Computed values

Compound	System	Functional	Remark	Result
N at the Σ7 (321)[-111] symmetric tilt grain boundary in fcc Ir	one solute atom per 0.83 nm²	GGA-PBEsol	only its sign in r2SCAN was checked against measurements	Rice-Wang change in the work of separation per solute atom (negative if embrittling) (solute left where the cleavage finds it) -2.07 eV
breakdown of CoH(PF$_3$)$_3$ already adsorbed on Co/Si-terminated CoSi(100) into CoH(PF$_3$)$_2$* and PF$_3$*	-	harmonic transition-state theory on optB88-vdW//rev-vdW-DF2	the same calculation in rev-vdW-DF2 missed its lab check on barriers	log10 of the forward rate constant in s⁻¹ (200 °C) 8.7; log10 of the forward rate constant in s⁻¹ (300 °C) 9.4; log10 of the forward rate constant in s⁻¹ (400 °C) 9.9; log10 of the backward rate constant in s⁻¹ (300 °C, per site at unit coverages) -1.8